Calculated properties

* MgZn₃O₄ (Amm2, no. 38), uniaxial [100] strain of +2%: PBEsol average volume per atom 12 Å3/atom